Computed values

With DFT-r2SCAN, we obtain for the monoclinic Bi10 Cu12 Gd1 S36 Sc1 Sr12(011) surface (Pm, monoclinic) a surface energy per unit area of 0.4 J m-2.

With DFT-r2SCAN, we obtain for the rhombohedral O8 Sr3 V2(11-20) surface (R-3m, rhombohedral) a surface energy per unit area of 0.8 J m-2.

With DFT-r2SCAN, we obtain for the delta-NiIn(221) surface (spin-paired calculation) a surface energy per unit area of 1.2 J m-2.

With r²SCAN+rVV10, we obtain for the monoclinic Hf1 Nb3 Se2(10-2) surface (P2_1/m, monoclinic) (remark: perhaps lowered by a distortion) a surface energy per unit area of 0.5 J m-2.

With DFT-r2SCAN, we obtain for the hexagonal Al6 Be2 Ru3 Sc1(20-21) surface (P6/mmm, hexagonal) a surface energy per unit area of 1.8 J m-2.

With DFT-r2SCAN, we obtain for the (001) surface of YGaSn2 (Cmcm) a surface energy per unit area of 0.8 J m-2.

Calculations on the rhombohedral O16 Si1 Sr15(12-32) surface (R3m, rhombohedral) with DFT-r2SCAN (remark: may be polar) yield a surface energy per unit area of 0.7 J m-2.

Calculations on the triclinic Ca8 O24 Tc1 Ti7(101) surface (P-1, triclinic) with DFT-r2SCAN yield a surface energy per unit area of 1.3 J m-2.